First-principles data

compound; symmetry; system; functional; remark; result
diamond cubic Si; Fd-3m; interstitial Mn, charge +2, spin 5/2, about Td symmetry, nucleus: Si with 4 Si at 2.36 to 2.43 Å and 1 Mn at 2.77 Å, 2.77 Å from the atom with the most spin, mean of 6 alike; HSE06; -; "spin-up minus spin-down electron count in the atom's Voronoi cell 0.038 electrons; Ns↑ − Ns↓ in the atom's PAW sphere 0.002 electrons; atomic p spin population ρp (PAW sphere) 0.013 electrons; d contribution to the site's PAW-sphere spin magnetisation 0.002 electrons"
amorphous Al2O3 with 7.2 OH/nm²; -; "tricarbonyl(cycloheptatriene)molybdenum adsorbed on a full inhibitor layer of ethanol (bound by EtOH + OH* → C2H5O* + H2O; 5.4 per nm²), less one molecule per cell,, simulation cell cross-section 1.11 nm²"; transition-state theory on r2SCAN+rVV10; "not checked against measurements; one patch of a glass that a learned potential made; the slab has a lower form; with estimated vibrations"; "Arrhenius Ea for molecular desorption at 250 °C 0.91 eV; base-10 logarithm of the Arrhenius A factor for non-dissociative desorption in s⁻¹ at 250 °C 19.2; lg(k_des/s⁻¹), molecular desorption, T = 150 °C 8.3; lg(k_des/s⁻¹), molecular desorption, T = 250 °C 10.4; lg(k_des/s⁻¹), molecular desorption, T = 350 °C 11.8"
formation of the GeBr⁺/Br⁻ ion pair in electron collisions with free GeBr2 molecules; -; -; r2SCAN-D4//ωB97X-D3(BJ); not checked against measurements; thermodynamic threshold energy at 0 K 7.58 eV
TiN (100), bare; -; "reaction Mo(cht)(CO)3 → C10H7MoO3* + H* (by C-H scission, on the surface's metal atoms; Mo(cht)(CO)3 = tricarbonyl(cycloheptatriene)molybdenum) at a full inhibitor layer of butanal (bound by butanal → C4H7O* + ½ H2; 5.6 per nm²), simulation cell cross-section 1.78 nm²"; r2SCAN+rVV10; -; "d(C–H) of the reacting pair at the TS 1.89 Å; d(H–Ti) of the reacting pair at the TS 1.92 Å; d(C–Ti) of the reacting pair at the TS 4.16 Å"
nitrided SiO2 on the polar faces of 4H-SiC; -; "C atom (bonded to 2 H at 1.08 to 1.10 Å and 2 Si at 1.94 to 1.98 Å; bonded to the added H; 0.7 Å into the amorphous SiO2 from the interface at the Si face (0001) of 4H-SiC) at interstitial H (charge +1; 1.6 Å into the amorphous SiO2 from the interface at the Si face (0001) of 4H-SiC) in a stack"; HSE06 ΔSCF; "atoms' shifts narrowly missed their lab check; one small model of the interface; includes this model's interface dipole"; EB(C 1s) − ⟨EB⟩(C 1s inside defect-free 4H-SiC) 0.89 eV
clean anatase TiO2(101) surface; -; ordered monolayer of the amine C6H7N (R-NH2 → RNH2*, R = phenyl), coverage 3.45 molecules nm⁻², 2 per surface cell; rev-vdW-DF2; not checked against measurements; "average reaction energy per adsorbate (uncoated surface and gas as reference, negative = favourable) -1.35 eV; SAM formation energy per area vs the unfunctionalized surface and gas-phase precursor (favorable when negative) -4.6 eV/nm²"
Al at the coincidence-site-lattice interface Ru(0001)/bcc Ta(110); -; one impurity atom per 0.76 nm², near-coincidence match of 6:5 surface cells, in-plane rotation 19.5°, misfit accommodated by straining the tantalum 0.2% and -1.8%; r²SCAN; "not checked against measurements; an idealized interface, with no sites tried inside the Ta"; lowest segregation energy, referenced to a substitutional site in bulk Ru (negative values favour segregation) -0.29 eV
gaseous MgCl⁻; -; anion of: magnesium monochloride; ωB97M-V//ωB97X-D3(BJ); -; lowest-energy spin multiplicity 1
extra Bi atom in fluorosilicate glass (SiOF) with 7% F; -; charge state -1, EF at midgap, averaged over the lowest-energy site of each cell; r²SCAN; "not checked against measurements; the glass is a bond-switching model"; "solution energy relative to bulk Bi 4.96 eV; solution energy referenced to the isolated Bi atom 2.68 eV"
surface step cyclo[CH(SiI3)CHCHCHCH]* → (Cp)* + SiI3* on the Si-terminated C54-TiSi2(111) surface; -; -; r2SCAN+rVV10//rev-vdW-DF2; "the same calculation in rev-vdW-DF2 missed its lab check; a lower path, on which other bonds change too, may exist"; "Ea from the adsorbed reactant 1.09 eV; transition-state energy relative to the gas-phase reactant 0.11 eV"
one Mn atom on a free-standing trigonal-prismatic (1H) TaS2 monolayer missing one S atom from its upper face; -; adsorbed state for incidence from below; rev-vdW-DF2; the same calculation in r2SCAN+rVV10 missed its lab check; vertical displacement from the sheet midplane, upward positive -2.03 Å
Re2LaSi2; Imma; structure optimized with r2SCAN, axes chosen so that c > b > a; PBEsol + Boltzmann transport with a constant relaxation time; "the same calculation in r2SCAN missed its lab check on Hall coefficients for a constant mean free path; a component's sign depends on the scattering that is assumed; so anisotropic that a polycrystal's value can lie far from the mean"; "weak-field ordinary Hall coefficient at 295 K with the magnetic field along the a axis -2.65 ×10⁻¹⁰ m³/C; weak-field ordinary Hall coefficient at 295 K with the magnetic field along the b axis -4.60 ×10⁻¹⁰ m³/C; low-field ordinary Hall coefficient RH at 295 K for B ∥ c 1.91 ×10⁻¹⁰ m³/C; direction-averaged ordinary low-field Hall coefficient RH at 295 K (negative for electrons) -1.78 ×10⁻¹⁰ m³/C"
a single Cu adatom on Ru(0001) with Mn in a quarter of its top layer; -; -; PBEsol; the added element's arrangement is assumed; "closest Ru separation at the energetically most favourable adsorption site 2.49 Å; height above the topmost atom of the clean surface at the most stable adsorption site 1.90 Å; Bader charge at the most stable site 0.04 e; size of the adatom's Hirshfeld spin moment at its lowest-energy binding site 0.04 Bohr magnetons"
nickel monosilicide; Pnma; S_i diffusion, at rest S takes a site of Ni and pushes that atom out, in the slowest direction, along [100]; RPBE + harmonic transition-state theory on rescaled r2SCAN geometries and vibrations; "not checked against measurements; the small cell strains the saddle, raising its energy; the barrier within one plane is at rougher settings; one saddle of the network is mostly a move of host atoms, with an assumed prefactor; an unconverged hop may be higher; a lower path may have been missed; most of the impurity would be trapped at vacancies, so a measured diffusivity would be lower"; "base-10 logarithm of the diffusivity D (m²/s) at 100 °C -24.9; base-10 logarithm of the diffusivity D (m²/s) at 400 °C -16.8; base-10 logarithm of the diffusivity D (m²/s) at 800 °C -13.1; activation energy for diffusion from the Arrhenius slope at 400 °C 1.33 eV; log₁₀ of the diffusivity prefactor in m²/s at 400 °C -6.8"
zinc interstitial in amorphous MgAl2O4; -; charge state +2, averaged over cells; r²SCAN; a learned potential made the glass; "Bader charge of Zn at the highest-energy point of the migration path 1.31 e; net spin moment at the transition state of migration 0 Bohr magnetons; nearest-neighbor distance of Zn at the transition state of migration 1.89 Å; glass strain energy at the top of the migration barrier 4.54 eV"
reaction in water in which HO2⁻ retains its O–O bond while cleaving the Si–O bond of a Si(OSiH3)(OH)2-OSiH3 cluster used to model SiO2; -; associative attack at 1 molar etchant, with 3 more water molecules included explicitly; PBE0-D3(BJ)/SMD//B3LYP-D4; "this method missed its lab check; the change with temperature is unreliable"; common logarithm of the transition-state theory (TST) rate per bond per second in 1 molar etchant at 80 °C 1.6